Calculated properties

When HfTiN2Cl2 [P2/c, no. 13] is calculated with r²SCAN+rVV10, the mass density is 5.02 g/cc, the signed distance to the hull of all other phases (positive above) is 24 meV atom⁻¹ and the E_coh per atom is 5.98 eV/atom.
When CsCoO2 [Pna21] is calculated with r²SCAN+U, the theoretical minimum direct band gap is 1.74 eV.
We ran PBE on TiWB4 [P6/mmm, no. 191] and found that its mass density is 8.79 g/cc, its signed distance to the hull of all other phases (positive above) is 94 meV atom⁻¹, its E_coh per atom is 7.05 eV/atom and its density of states at the Fermi energy is 0.34 per eV per atom.
When DyNiGa [Pnma, no. 62] is calculated with PBE, the incompressibility is 93 GPa.
We ran r2SCAN on VSiB [Pmmm, no. 47] and found that its mass density is 4.98 g/cc, its signed distance to the hull of all other phases (positive above) is 23 meV atom⁻¹, its E_coh per atom is 5.78 eV/atom and its density of states at the Fermi energy is 0.26 per eV per atom.
We ran r2SCAN on SrRhIrSi2 [I-4m2, no. 119] and found that its magnetic moment per atom is 0.00 μB per atom.
We ran r²SCAN+U on K5V10O4F17 [Cmmm, no. 65] and found that its theoretical band-gap energy is 1.05 eV.
We ran r²SCAN+U on MgFeMo2O8 [C2/m, no. 12] and found that its highest magnetic moment on any atom is 3.45 μB, its magnetization is 0.00 T and its energy of the lowest non-ferromagnetic order relative to the ferromagnetic state is -3 meV per magnetic atom.
We ran r2SCAN on Mg5Ir2Pt [I4_1/amd, no. 141] and found that its mass density is 9.17 g/cc, its signed distance to the hull of all other phases (positive above) is 28 meV atom⁻¹, its E_coh per atom is 4.04 eV/atom and its density of states at the Fermi energy is 0.25 per eV per atom.
When Ba2SrV2O8 [C2/m, no. 12] is calculated with r2SCAN, the E_f is -3.02 eV/atom.
We ran r2SCAN on Ni3Sn-type GdAl3 and found that its mass density is 4.97 g/cc, its signed distance to the hull of all other phases (positive above) is -22 meV atom⁻¹, its E_coh per atom is 4.15 eV/atom and its density of states at the Fermi energy is 0.31 per eV per atom. In experiments on it, the density is 4.96 g/cm³ (hexagonal).
When W3ReB2 [Fmm2, no. 42] (nonmagnetic calculation) is calculated with r2SCAN, the mass density is 17.43 g/cc, the E_coh per atom is 7.57 eV/atom and the density of states at the Fermi energy is 0.527 per eV per atom.
We ran r2SCAN on LiCoPdF6 [P-31c] and found that its signed distance to the hull of all other phases (positive above) is -17 meV atom⁻¹.
When AlHTe [Pmn2_1, no. 31] is calculated with HSE06, the E_f is -0.32 eV/atom.
We ran r2SCAN on Y2ZrGe2 [P4/mbm, no. 127] and found that its E_f is -0.85 eV/atom.
When LaScGe [Pnma, no. 62] is calculated with r2SCAN, the theoretical band-gap energy is 0.00 eV.
We ran r2SCAN on KCaZr2F11 [P-1, no. 2] and found that its theoretical band-gap energy is 7.08 eV.
We ran r2SCAN on AuCrS2 [R-3m] and found that its highest magnetic moment on any atom is 2.74 μB, its magnetization is 0.00 T and its energy of the lowest non-ferromagnetic order relative to the ferromagnetic state is -5 meV per magnetic atom.
When CaBiBr2 [R-3m, no. 166] is calculated with r²SCAN+rVV10, the E_f is -1.69 eV/atom.
We ran HSE06 on NaMnS2 [I-42d, no. 122] and found that its theoretical minimum direct band gap is 1.30 eV.
We ran r2SCAN on LaGdO3 [P3m1] and found that its E_f is -3.67 eV/atom.
We ran r2SCAN on MnRuO4 [I41md] and found that its magnetic moment per atom is 0.00 μB per atom.
When BaZr(BO3)2 (barium zirconium borate) [P2_1/m, no. 11] is calculated with HSE06, the theoretical band-gap energy is 5.10 eV.
When P4O8 (tetraphosphorus octaoxide) [C2/c, no. 15] is calculated with r2SCAN, the mass density is 2.42 g/cc, the signed distance to the hull of all other phases (positive above) is 65 meV atom⁻¹ and the E_coh per atom is 4.93 eV/atom. In the lab, P4O8 (orthorhombic) shows a density of 2.539 g/cm³ (293 K).